CuCoAlO4 (P41)
functional: r²SCAN+U
average partial charge on copper by Bader partitioning: 1.24 e
average partial charge on cobalt by Bader partitioning: 1.50 e
average partial charge on aluminum by Bader partitioning: 2.58 e
average partial charge on oxygen by Bader partitioning: -1.33 e

NiCu5Ga2 (P4/mmm)
functional: r²SCAN
average partial charge on nickel by Bader partitioning: -0.21 e
average partial charge on copper by Bader partitioning: -0.07 e
average partial charge on gallium by Bader partitioning: 0.29 e

Sc6Ni2In (Immm)
functional: r²SCAN
average partial charge on scandium by Bader partitioning: 1.15 e
average partial charge on nickel by Bader partitioning: -2.25 e
average partial charge on indium by Bader partitioning: -2.37 e

Sr5GeSi2 (I4/mcm)
functional: r²SCAN
average partial charge on strontium by Bader partitioning: 1.26 e
average partial charge on germanium by Bader partitioning: -2.56 e
average partial charge on silicon by Bader partitioning: -1.88 e

LaAg2Sb2 (Cmcm)
functional: r²SCAN+rVV10
average partial charge on lanthanum by Bader partitioning: 1.50 e
average partial charge on silver by Bader partitioning: -0.10 e
average partial charge on antimony by Bader partitioning: -0.65 e

DyRhIn (P-62m)
functional: r²SCAN
average partial charge on dysprosium by Bader partitioning: 1.54 e
average partial charge on rhodium by Bader partitioning: -1.48 e
average partial charge on indium by Bader partitioning: -0.06 e

La2Cu3Ga (Fmmm)
functional: r²SCAN
average partial charge on lanthanum by Bader partitioning: 1.45 e
average partial charge on copper by Bader partitioning: -0.70 e
average partial charge on gallium by Bader partitioning: -0.79 e

Ba5Ga6H2 (P-3c1)
functional: r²SCAN
average partial charge on barium by Bader partitioning: 1.24 e
average partial charge on gallium by Bader partitioning: -0.79 e
average partial charge on hydrogen by Bader partitioning: -0.75 e